Calculated properties

r²SCAN+rVV10 run on Na2SeO3 [P21/c, monoclinic] finished: density = 3.58 g/cm³, energy above competing phases = -119 meV/atom, cohesive energy = 3.86 eV/atom; vs measured: density = 3.4 g/cm³ (monoclinic)
r2SCAN run on Ba2CeMnO6 [Fm-3m, cubic] finished: density = 6.60 g/cm³, energy above competing phases = 17 meV/atom, cohesive energy = 5.85 eV/atom
r²SCAN+D4 run on Ac2HPO2 [Pbcm, orthorhombic] finished: density = 7.46 g/cm³
r2SCAN run on NaPb4LaSe6 [I41/amd, tetragonal] finished: density = 6.93 g/cm³, energy above competing phases = 7 meV/atom, cohesive energy = 3.74 eV/atom
r²SCAN+rVV10 run on ordered CdAs0.5P0.5 [P212121, orthorhombic] finished: density = 6.13 g/cm³, energy above competing phases = 36 meV/atom, cohesive energy = 2.44 eV/atom
r2SCAN run on ZnAl4 [R-3m, rhombohedral] finished: density = 3.67 g/cm³, energy above competing phases = 17 meV/atom, cohesive energy = 3.15 eV/atom, states at Fermi level = 0.34 per eV per atom
r2SCAN run on Li4Cu2TaVS8 [P-4m2, tetragonal] finished: density = 2.74 g/cm³, energy above competing phases = 39 meV/atom, cohesive energy = 4.25 eV/atom
r2SCAN run on ZnBe2S3 [Fdd2] finished: density = 3.10 g/cm³, energy above competing phases = 18 meV/atom, cohesive energy = 4.10 eV/atom
r²SCAN+rVV10 run on Sr4Ga8Ge15 [R3, rhombohedral] finished: density = 5.46 g/cm³, energy above competing phases = -6 meV/atom, cohesive energy = 3.78 eV/atom; vs measured: Sr4Ga8Ge15 (type-I clathrate, Pm-3n): density = 5.36 g/cm³
r2SCAN run on Sc2IrO6 [P42/mnm, tetragonal] finished: density = 5.98 g/cm³, energy above competing phases = 47 meV/atom, cohesive energy = 6.00 eV/atom
r2SCAN run on Sr3TiGeO7 [I4mm, tetragonal] finished: density = 5.46 g/cm³, energy above competing phases = 50 meV/atom, cohesive energy = 5.81 eV/atom
r²SCAN+rVV10 run on YTc3Si [P4/nmm, tetragonal] finished: density = 7.98 g/cm³, cohesive energy = 6.24 eV/atom, states at Fermi level = 0.719 per eV per atom
r2SCAN run on sulvanite-type Cu3TaSe4 [P-43m, cubic] finished: density = 6.27 g/cm³, energy above competing phases = -90 meV/atom, cohesive energy = 4.32 eV/atom
r2SCAN run on BeBON [R3m, rhombohedral] finished: density = 3.26 g/cm³, energy above competing phases = 150 meV/atom, cohesive energy = 6.43 eV/atom
r2SCAN run on LaAcSb2 [R-3m, rhombohedral] finished: density = 6.77 g/cm³, energy above competing phases = 5 meV/atom, cohesive energy = 4.66 eV/atom, states at Fermi level = 0.03 per eV per atom
r²SCAN+rVV10 run on CsGa2SbTe2 [P-4m2, tetragonal] finished: density = 5.35 g/cm³, energy above competing phases = 51 meV/atom, cohesive energy = 3.06 eV/atom